First-principles data

crystal & space group & system & method & remark & result \\
\hline
amorphous oxide with a metal composition of In:Ga:Zn = 4:2:3 & - & O atom (bonded to 2 In, 1 Ga and 1 Zn; to 2 In and 1 Zn without the defect; 3.60 Å from the defect) at interstitial H (charge -1; as a hydroxyl; nearest metals In at 2.3 Å, In at 2.5 Å, Zn at 2.5 Å, In at 2.6 Å and In at 2.8 Å) & r²SCAN & not checked against measurements; a learned potential made the glass; metals trap two of the electrons, and in HSE06 such forms are almost never as stable as charge +1; without the cell's charged background, about 0.2 eV higher per unit of positive charge; with the core hole its sign may differ & initial-state O 1s binding-energy shift (relative to its element's mean in the defect-free film) 0.04 eV; initial-state O 1s binding-energy shift (relative to the same atom without the defect) 0.18 eV \\
an adlayer of NH on Rh(211) & - & 1.07 nm² cell & r2SCAN+rVV10//rev-vdW-DF2 & the slab's lower magnetic state isn't used & mean formation energy per adsorbate (0.9 per nm², against NH3(g) and H2(g)) -0.25 eV; mean formation energy per adsorbate (3.7 per nm², against NH3(g) and H2(g)) -0.20 eV; mean formation energy per adsorbate (5.6 per nm², against NH3(g) and H2(g)) -0.14 eV; mean formation energy per adsorbate (7.5 per nm², against NH3(g) and H2(g)) 0.02 eV; mean formation energy per adsorbate (9.4 per nm², against NH3(g) and H2(g)) 0.17 eV; mean formation energy per adsorbate (11.2 per nm², against NH3(g) and H2(g)) 0.30 eV \\
amorphous HfO$_2$ with 6.7 OH per 100 Å² of surface & - & reaction O-H* + Hf(MeCp)2Me(OMe) → O-Hf(MeCp)2Me* + MeOH (Hf(MeCp)2Me(OMe) = methoxo(methyl)bis(methylcyclopentadienyl)hafnium) at a full inhibitor layer of bis(dimethylamino)dimethylsilane (bound by SiMe2(NMe2)2 + H* → SiC4H12N* + C2H7N; 1.7 per nm²), less one molecule per cell,, slab cell with a surface area of 1.19 nm² & optB88-vdW//r2SCAN+rVV10 & not checked against measurements; a spectator ligand has slipped on or left its metal; one patch of a glass that a learned potential made & reaction energy (from the separated reactants to the adsorbed products) -0.67 eV \\
gas-phase dissociative electron attachment e⁻ + Co(acac)2 → Co(acac) + acac⁻ & - & acac: acetylacetonato & r2SCAN-D4//ωB97X-D3(BJ) & not checked against measurements & thermochemical threshold energy at 0 K 1.81 eV \\
amorphous gallium zinc oxide with an atomic Ga:Zn ratio of 2:1 & - & Ga atom (bonded to 4 O; 3.62 Å from the defect) at an O vacancy holding two H (charge +2; as one H on metal and a hydroxyl; the missing O was bonded to 3 Ga; nearest metals Ga at 1.6 Å, Ga at 2.0 Å, Ga at 2.3 Å, Zn at 3.1 Å and Ga at 3.2 Å) & HSE06 on r2SCAN geometries & such values missed their lab check; a learned potential made the glass & quadrupole coupling C_Q of ⁷¹Ga -10.9 MHz \\
near-interface Ge dangling bond with three Ge back-bonds at HfO$_2$/Ge(001) & - & at a depth of 0.6 Å in Ge, measured from interface 2 between its lower (001) face and HfO$_2$ & HISS & one site in one model; shallow levels aren't counted & stable charge with the Fermi level at the VBM of Ge 0.00 e; stable charge with the Fermi level at the CBM of Ge -1 e \\
surface reaction BBB_ads → B2_ads + B_ads on single-crystal Ir(111) & - & - & RPBE//rev-vdW-DF2 & not checked against measurements & reaction energy (each species adsorbed separately) -0.06 eV \\
Cu$_2$O(100) with 5.6 bridging OH/nm² (model of native copper oxide) & - & (1,3-cyclohexadiene)(p-cymene)ruthenium adsorbed, slab cell with a surface area of 1.43 nm² & optB88-vdW//r2SCAN+rVV10 & not checked against measurements; crowded by its periodic images & molecular adsorption energy (negative if bound) -1.34 eV \\
HfSiO$_4$ & I4$_1$/amd & N$_{O}$-H$_{i}$ complex, charge +2, C1 symmetry, local vibrational mode: the highest of 4, mainly a stretch of N-H & r²SCAN & - & isotope shift of the harmonic wavenumber (D in place of the defect's H) -888.0 cm-1; harmonic H/D wavenumber ratio (D in place of the defect's H) 1.371; isotope shift of the harmonic wavenumber (¹⁵N in place of ¹⁴N at the defect's N) -6.7 cm-1 \\
reaction H2* → 2 H* on Al-terminated θ-CuAl2(001) precovered with 9.6 Cl per nm² & - & lateral cell area: 1.46 nm² & rev-vdW-DF2 & not checked against measurements; the surface itself rearranges; the layer has a lower arrangement that the search missed; may include a further rebuilding of the surface & reaction energy (each species adsorbed separately) -0.41 eV \\
amorphous In-Ga-Zn oxide (In:Ga:Zn = 3:1:1) & - & O atom (bonded to 2 In and 1 Zn; 2.11 Å from the defect) at interstitial H (charge -1; as a hydroxyl; nearest metals In at 2.5 Å, Zn at 2.7 Å, In at 2.7 Å, In at 2.8 Å and In at 3.1 Å) & r²SCAN & such values missed their lab check; a learned potential made the glass; it may ionize in a larger cell; metals trap two of the electrons, and in HSE06 such forms are almost never as stable as charge +1; includes a lasting rearrangement of the glass; the sign means little, as η is near 1 & quadrupole coupling C_Q of ¹⁷O 4.55 MHz; field-gradient asymmetry η 0.98 \\
Si$_{0.5}$Ge$_{0.5}$(100)(2×1) at 1 ML H coverage (one H on each dimer atom) & - & full inhibitor layer of aniline (bound by aniline → C6H6N* + H*, opening a bond of the surface), surface cell area 1.22 nm², 3.3 molecules nm⁻² & r2SCAN+rVV10 & this layer may not form & highest occupied level of the slab (relative to vacuum) -4.85 eV; lowest unoccupied level of the slab (relative to vacuum) -3.19 eV \\
Ru(acac)2(CO) adsorbed on Ru/Si-terminated CsCl-type RuSi(110) & - & acac: acetylacetonate & r2SCAN+rVV10//rev-vdW-DF2 & the same calculation in rev-vdW-DF2 missed its lab check & formation energy (against Ru(s), CH4(g), H2O(g) and H2(g)) 12.28 eV \\
Ru & P6$_3$/mmc & Cl$_{i}$ defect, a further low-energy defect structure, 4 Ru adjacent to the Cl atom, which lies 1.50 Å from the closest ideal Ru site & r²SCAN & rough, from a coarse k-mesh & relaxation volume 21.4 Å³ \\
hydroxylated monoclinic ZrO2(-111), with 4.5 bridging OH per nm² & - & bis(ethylcyclopentadienyl)ruthenium adsorbed on a full inhibitor layer of ethanol (bound by EtOH + OH* → C2H5O* + H2O; 4.5 per nm²), 1.33 nm² cell & transition-state theory on optB88-vdW//r2SCAN+rVV10 & not checked against measurements; with estimated vibrations & Arrhenius activation energy of molecular desorption (250 °C) 0.77 eV; log10 of the rate constant of molecular desorption in s⁻¹ (150 °C) 9.0; log10 of the rate constant of molecular desorption in s⁻¹ (250 °C) 10.8; log10 of the rate constant of molecular desorption in s⁻¹ (350 °C) 12.0 \\
Ge-doped polar orthorhombic Hf$_{0.5}$Zr$_{0.5}$O$_2$ (Pca2₁) with Ge on 3.12% of cation sites & - & fully relaxed Zr$_{16}$Hf$_{15}$GeO$_{64}$ supercell, one special quasi-random structure & r2SCAN+rVV10 & not checked against measurements & mean optical permittivity 4.88 \\
electron-impact fragmentation of FeCl(CO)$_2$ gas into the anion FeCl(CO)⁻ and the cation CO⁺ & - & - & r2SCAN-D4//ωB97X-D3(BJ) & not checked against measurements; a ground state's spin is unsure & thermochemical threshold energy at 0 K 13.43 eV \\
gaseous TiCl4(PMe3) & - & name: tetrachloro(trimethylphosphine)titanium & ωB97M-V//ωB97X-D3(BJ) & - & change in the cation's energy on relaxing from the neutral's geometry -0.92 eV; change in the anion's energy on relaxing from the neutral's geometry -0.50 eV \\
GaF$_3$(01-12), fivefold site & - & ligand transfer F* + AlCl(CH3)2 → CH3* + AlFCl(CH3), which hands CH3 to a top Ga atom (originally bonded to 5 F), A = 2.01 nm² per surface cell & HSE06-D3(BJ)//r2SCAN+rVV10 & r2SCAN+rVV10 missed its lab check on barriers & activation barrier (from the adsorbed state) 0.46 eV; transition-state energy (relative to the separated reactants) -1.75 eV; reverse barrier (from the adsorbed products) 0.77 eV; overall barrier (largest rise from any state to a later one, desorption included) 2.16 eV \\
H-capped silicon (100)-(2×1) surface, one H on each atom of the dimers & - & reaction Si-H* + Si(nPr)(OMe)3 → Si-OMe* + SiH(nPr)(OMe)2 (Si(nPr)(OMe)3 = trimethoxy(propyl)silane), 1.18 nm² surface unit cell, gas-phase pressure of 10 Pa & transition-state theory on optB88-vdW//r2SCAN+rVV10 & r2SCAN+rVV10 missed its lab check on sticking probabilities & log10 of the net rate per site in s⁻¹, ignoring competing reactions (150 °C) -12.5; log10 of the net rate per site in s⁻¹, ignoring competing reactions (250 °C) -10.9; log10 of the net rate per site in s⁻¹, ignoring competing reactions (350 °C) -9.9; log10 of the net rate per site in s⁻¹, ignoring competing reactions (450 °C) -9.1 \\
gas-phase reaction InH3(NH3) → InH3 + NH3 & - & - & CCSD(T)//PBE0-D3(BJ) & - & bond dissociation enthalpy at 298 K 72.0 kJ/mol \\
CH$_2$(ads) → CH(ads) + H(ads) on Al-terminated γ-TiAl(110) & - & - & harmonic transition-state theory on rev-vdW-DF2 & this method missed its lab check on barriers & log10 of the forward rate constant in s⁻¹ (200 °C) 9.4; log10 of the forward rate constant in s⁻¹ (300 °C) 10.1; log10 of the forward rate constant in s⁻¹ (400 °C) 10.5; log10 of the backward rate constant in s⁻¹ (300 °C, per site at unit coverages) 5.9 \\
solid Hf(C9H13)(C5H5)Cl2 (C9H13 has SMILES CCCCc1ccc[cH-]1) & - & molecular crystal, space group Pna21, 4 formula units per primitive cell, hypothetical packing copied from the Zr analogue & rev-vdW-DF2 & - & mean Hf-Cl bond length 2.427 Å; mean Hf-C bond length 2.495 Å; shortest intermolecular Cl-H contact 2.61 Å; shortest intermolecular H-H contact 2.17 Å; shortest intermolecular C-H contact 2.79 Å; shortest intermolecular Hf-Cl contact 4.29 Å \\
gas-phase reaction Sn(MeCp)2 → Sn(MeCp) + MeCp & - & - & PBE0-D3(BJ) & - & shortest Sn-C distance to the leaving ligand in the reactant 2.573 Å; longest Sn-C distance to the leaving ligand in the reactant 2.837 Å; total Wiberg-Mayer bond order to the leaving ligand 0.97; Bader charge on the leaving ligand in the reactant -0.50 e; electronic dissociation energy to unrelaxed fragments 304 kJ/mol \\